Computed values

r2SCAN+rVV10 run on hydrogenated amorphous silicon carbonitride (a-SiCN:H, 39 at.% H, Si36N22C28H54 cell), one H2 molecule, at one cell's bottleneck, in a ring of 13 Si, 10 C and 3 N atoms, centred 1.99 Å from the nearest atom of the undisturbed glass, closest contact H to H 2.13 Å, at the transition state (remark: the glass is a bond-switching model) finished: Bader charge of the molecule = -0.01 e, bond length in the molecule = 0.740 Å, largest displacement of an atom of the glass = 0.49 Å, strain energy of the glass = 0.07 eV
RPBE run on C40 VSi2 (P6_222, #180) (remark: not checked against measurements) finished: squared Drude plasma energy (along a) = 5.65 eV², squared Drude plasma energy (along c) = 10.9 eV²
transition-state theory on optB88-vdW//r2SCAN+rVV10 run on bare W(110), tricarbonyl(trimethylenemethane)ruthenium adsorbed on a full inhibitor layer of aniline (bound by aniline → C6H6N* + ½ H2; 2.0 per nm²), 1.48 nm² cell, gas at 10 Pa (remark: not checked against measurements; the adsorbed molecule has taken so much charge that it has all but reacted; with estimated vibrations) finished: log10 of the equilibrium fractional coverage by the intact molecule, ignoring reactions (250 °C) = 0.0
r2SCAN+rVV10 run on a-Al2O3 with a surface OH coverage of 7.2 per nm², AsH3 adsorbed, 1.11 nm² cell (remark: not checked against measurements; one patch of a glass that a learned potential made; the slab has a lower form) finished: molecular adsorption energy (negative if bound) = -0.40 eV
a collision-limit estimate on r2SCAN-D4//PBE0-D3(BJ) with Lindemann falloff run on gas-phase reaction MoO2(acac)2 → MoO2(acac) + acac, acac: acetylacetonate (remark: not checked against measurements) finished: log10 of an upper bound on the rate constant in s⁻¹ (300 °C, in 100 Pa of N2) = -8.2
r2SCAN meta-GGA run on substitutional S on the Al site at the NiAl(110)/Ru(0001) coincidence interface, one solute atom per 0.93 nm², matched at 8:15 surface cells, rotated by 30°, Ru strained by -0.2% and -2.2% (remark: not checked against measurements; an idealized interface, with no sites tried inside the Ru; the conductor would break within itself first) finished: free-surface segregation energy from a substitutional site in bulk NiAl (negative if bound) (solute on the NiAl fracture surface) = -2.12 eV
binary-encounter-Bethe (BEB) theory on Hartree-Fock orbitals with an ωB97M-V threshold run on gaseous ZnMe(dmae), name: (2-dimethylaminoethoxo)(methyl)zinc (remark: not checked against measurements) finished: electron-impact ionization rate coefficient (Maxwellian electrons, kT = 2 eV) = 4.4e-16 m³/s, electron-impact ionization rate coefficient (Maxwellian electrons, kT = 3 eV) = 3.4e-15 m³/s, electron-impact ionization rate coefficient (Maxwellian electrons, kT = 5 eV) = 2.2e-14 m³/s, electron-impact ionization rate coefficient (Maxwellian electrons, kT = 10 eV) = 1.2e-13 m³/s
B2GP-PLYP-D3(BJ)//ωB97X-D3(BJ) run on gas-phase ion-pair formation e⁻ + InMe2(PH3) → InMe2⁻ + PH3⁺ + e⁻ (remark: not checked against measurements) finished: thermochemical threshold energy at 0 K = 8.71 eV
r2SCAN+rVV10 on rescaled r2SCAN geometries run on cubic Al1 Rh1 (Pm-3m, #221), H bound to the Rh vacancy, H next to 1 Rh and 4 Al, including the vacancy's formation, H taken from H2 gas, removed Rh referred to the pure element (remark: not checked against measurements) finished: solution energy (without zero-point energy) = 2.53 eV, solution energy (with zero-point energy from r2SCAN) = 2.59 eV
ωB97X-D3(BJ) run on gaseous InMe(OH2)⁻, doublet, in loosely held pieces, anion of: aqua(methyl)indium finished: In-C distance = 2.270 Å, In-O distance = 3.588 Å
r2SCAN-D4//ωB97X-D3(BJ) run on the gas-phase dissociative ionization e⁻ + ZrCl4(CO) → ZrCl3(CO)⁺ + Cl + 2 e⁻ (remark: not checked against measurements) finished: thermochemical threshold energy at 0 K = 11.75 eV
PBEsol on rescaled r2SCAN geometries run on tetragonal Al2 Cu1 (I4/mcm, #140), self-supporting film (orientation (110), thickness 0.99 nm), 9 atomic layers, both faces Al-terminated and cut 1.35 Å above the next Al layer, with 4.9 H atoms/nm² adsorbed in an ordered layer on the top face finished: density of states at the Fermi level (per atom of the conductor) = 0.377 states/(eV atom)